First-principles data

Task: estimate the PBEsol result for YGaAl2N4 (space group P-42m, tetragonal).
Answer: formation energy from the elements -1.13 eV/atom

Task: estimate the LDA result for NbRh3Ga2 (space group P4/mmm, tetragonal) (remark: doubtful: it includes the strain energy of another functional's geometry).
Answer: formation energy from the elements -0.66 eV/atom

Task: estimate the rVV10 result for LaBiO2I2 (space group P4mm).
Answer: formation energy from the elements -2.15 eV/atom

Task: estimate the MACE-MPA-0 (machine-learned potential) result for BaCa2ZnO4 (space group Cmmm, orthorhombic).
Answer: formation energy from the elements -2.39 eV/atom

Q: What does HSE06 give for Ti7GaN2 (space group Fm-3m) (remark: doubtful: it includes the strain energy of another functional's geometry)?
A: The formation energy from the elements is -0.92 eV/atom.

Task: estimate the GAM result for Cd3Zn4Se7 (space group R3, rhombohedral).
Answer: formation energy from the elements -0.53 eV/atom

Task: estimate the r2SCAN+D4 result for Bi2SSe2 (space group R-3m, rhombohedral).
Answer: formation energy from the elements -0.47 eV/atom

Task: estimate the MS1 result for FrRb2TaO4 (space group I-42m, tetragonal).
Answer: formation energy from the elements -2.28 eV/atom

Q: What does r2SCAN give for ScBiSbInO6 (space group R3)?
A: The formation energy from the elements is -2.04 eV/atom.

Task: estimate the MACE-MPA-0 (machine-learned potential) result for BaNbP2O8 (space group C2/m, monoclinic).
Answer: formation energy from the elements -2.72 eV/atom

Q: What does vdW-DF3-opt2 give for Sc2HfAg (space group P4/mmm, tetragonal)?
A: The formation energy from the elements is -0.15 eV/atom.

Q: What does PET-OMAD-S (machine-learned potential) give for Hg4ZnSe2Te3 (space group Imm2, orthorhombic)?
A: The formation energy from the elements is -0.22 eV/atom.

Task: estimate the PBEsol result for La2Y2Sn2O (space group I4/mmm, tetragonal).
Answer: formation energy from the elements -1.47 eV/atom

Q: What does r2SCAN give for CaInGe (space group C2/m, monoclinic)?
A: The formation energy from the elements is -0.52 eV/atom.

Q: What does rVV10 give for Ti2Sn2PtS10 (space group P-3m1)?
A: The formation energy from the elements is -0.84 eV/atom.

Task: estimate the MS1 result for InSn3 (space group I4/mmm, tetragonal).
Answer: formation energy from the elements 0.03 eV/atom